hybrid DFT (HSE06) run on InHCl in I4/mmm, #139, under 2 GPa finished: calculated direct band gap = 3.366 eV
DFT (PBEsol) run on Sr2ScAuO6 in Fm-3m, #225 finished: calculated direct band gap = 1.644 eV
TPSSh run on LiZrRhSn in F-43m, #216, (001) biaxial strain, ε = -1.5% finished: calculated direct band gap = 2.209 eV
GW (G₀W₀@PBE) run on B1 barium telluride finished: calculated direct band gap = 2.871 eV
DD-PBE0 run on wurtzite zinc sulfide, shear strain of +1.5% between the [0001] and [11-20] directions finished: calculated direct band gap = 3.466 eV [experiment: unstrained ZnS (2H, P63mc): band gap = 3.91 eV (2 K, gap at Gamma)]
r2SCAN+D3(BJ) run on nitrosyl fluoride in P212121, #19, under 4.5 GPa (remark: doubtful: the cells may differ in a second way, such as a distortion that only some of them made, so their differences needn't come from the stated change) finished: calculated direct band gap = 3.227 eV
r2SCAN0 run on 27R-silicon carbide in R3m, #160, +3% strain applied along the [1-100] axis finished: calculated direct band gap = 5.154 eV [experiment: unstrained SiC (3C, F-43m): smallest direct gap = 5.8 eV (X5v-X1c critical point transition, assigned with band calculation, reflectivity)]
hybrid DFT (HSE06) run on CaIn2SnO6 in R3, #146 finished: calculated direct band gap = 3.420 eV
r2SCAN+SOC run on Tl3In2Cl2Br3 in Cm, #8, (001) biaxial strain, ε = -2.4% finished: calculated direct band gap = 1.914 eV
MVS run on Au2HgSnTe4 in I-42m finished: calculated direct band gap = 0.175 eV
hybrid DFT (HSE06) run on HfThCl8 in I-4m2, #119, (110) biaxial strain, ε = +1% finished: calculated direct band gap = 4.713 eV
DFT (PBEsol) run on Pb3S2Se in P-3m1, #164 finished: calculated direct band gap = 0.185 eV
HSEsol run on antifluorite Li2S in Fm-3m finished: calculated direct band gap = 5.341 eV
hybrid DFT (HSE06) run on ordered Cd0.75Hg0.25Te in R3m, #160, under 0.5 GPa finished: calculated direct band gap = 0.951 eV [experiment: Cd0.75Hg0.25Te (alloy, F-43m): optical gap = 1.15 eV (film, electrodeposited as x = 0.72, annealed at 300 C with Hg loss, optical absorption)]
hybrid DFT (HSE06) run on RbK2InCl4 in P2/m, #10, (001) biaxial strain, ε = -1.5% finished: calculated direct band gap = 4.386 eV
RS-DDH run on Cu3Ga3SiSe8 in P-4, #81 finished: calculated direct band gap = 1.840 eV